{"formula": "Al6P5Sb(100) surface", "sg": "C2", "case": "17.7 Å thick film", "xc": "PBEsol+D3(BJ)", "electron affinity [eV]": 4.5}
{"formula": "Ba2AuP", "sg": "Fm-3m", "case": "(110) surface, 11.0 Å film", "xc": "HSE03", "electron affinity [eV]": 2.3}